Crystal, Case, Method, Remark, Result
N on O's site in amorphous InGaZnO4, "at an O site originally bonded to In at 2.06 Å, Zn at 2.16 Å, In at 2.21 Å, In at 2.24 Å, Fermi level at the conduction band minimum, against ½N2 and ½O2", DD-PBE0, "a learned potential made the glass; not checked against measurements, and a related check on crystals missed; a single hole may be bound too weakly; one site in one model", formation energy in charge state 0 4.82 eV
HCl adsorbed on the α-cristobalite SiO2 (101) surface with 2.4 OSiMe3 nm⁻² and 2.4 OH nm⁻², "undissociated, 0.61 molecules/nm²", r2SCAN+rVV10, "not checked against measurements; distant slab atoms move, so it may depend on the cell's size; one of several forms of this termination", binding energy to the surface (negative if bound) -0.49 eV
an isolated pair of neutral K and In atoms, "lowest electronic state found, relative to the separate atoms", scalar-relativistic MP2, not checked against measurements, E_int at R = 0.7 Å 572.4 eV; E_int at R = 0.8 Å 347.2 eV; E_int at R = 0.9 Å 221.5 eV; E_int at R = 1 Å 147.3 eV; E_int at R = 1.1 Å 100.6 eV; E_int at R = 1.2 Å 69.57 eV
monoclinic zirconium dioxide, "F_O–Al_Zr center, charge 0, on the O site with 3 Zr at 2.05 to 2.16 Å, atom: Zr with 6 O at 2.04 to 2.25 Å and 1 F at 2.20 Å, 2.2 Å from the defect", DFT (r2SCAN), -, ground-state Bader charge of Zr 2.67 e; shift in the QTAIM atomic charge of Zr from its value in the defect-free crystal 0.01 e
amorphous HfO2 film surface with an areal OH density of 6.7/nm², "reaction EtSH → SEt* + H* (by S-H scission; EtSH = ethanethiol), 1.19 nm² supercell, gas pressure 10 Pa", transition-state theory on HSE06-D3(BJ)//r2SCAN+rVV10, "r2SCAN+rVV10 missed its lab check on sticking probabilities; one patch of a glass that a learned potential made; other bonds change too; the product can fall back, so it assumes a further step that takes 1 s; with estimated vibrations", "log10 of the net turnover frequency in s⁻¹ at 150 °C, neglecting competing reactions -1.4; log10 of the net turnover frequency in s⁻¹ at 250 °C, neglecting competing reactions -3.7; log10 of the net turnover frequency in s⁻¹ at 350 °C, neglecting competing reactions -5.2; log10 of the net turnover frequency in s⁻¹ at 450 °C, neglecting competing reactions -6.3"
bare Mo(110) surface, "F atom (in F5W; bonded to W, and to Mo of the surface; one of 4 alike) of the adsorbed product of the step WF6 → WF5* + F*, coverage 0.89 × 10¹⁴ cm⁻²", r2SCAN ΔSCF on r2SCAN+rVV10 geometries, "its lab check passed, but had no case like this; the product may have lower forms", F 1s core-level binding energy relative to E_F (calibrated against one experimental peak) 684.67 eV
silicon, "S_Si defect, q = +1, 1 unpaired spin, without phonon-carrier scattering", PBEsol (partly with r2SCAN force constants) + T-matrix and Boltzmann transport, "the same calculation in r2SCAN missed its lab check on dopants that give free carriers; leaves out scattering by the defect's spin or reorientation; rough, as it's largely extrapolated to long waves; from a small supercell, whose images affect the defect strongly", κ_lat(300 K) at a defect concentration of 1×10²¹ cm⁻³ 27.7 W/(m K)